## monoclinic HfO2 (P21/c), C on O's site next to Nb on Hf's site, charge 0, spin 1/2, on the O site with 4 Hf at a mean 2.20 Å, about C1 symmetry, nucleus: Nb with 6 O at 1.95 to 2.30 Å and 1 C at 2.00 Å, part of the defect, 2.0 Å from the atom with the most spin
DD-PBE0 on HSE06 geometries results
remark: not checked against measurements; this charge is never the stable one
⁹³Nb quadrupolar coupling constant (C_Q): 100 MHz

## sapphire (Al2O3), Nb at the Al position, charge +1, spin 1/2, about C1 symmetry, nucleus: Nb with 6 O at 1.90 to 2.09 Å, part of the defect and with the most spin
r2SCAN on HSE06 geometries results
remark: not checked against measurements
⁹³Nb quadrupolar coupling constant (C_Q): -87.8 MHz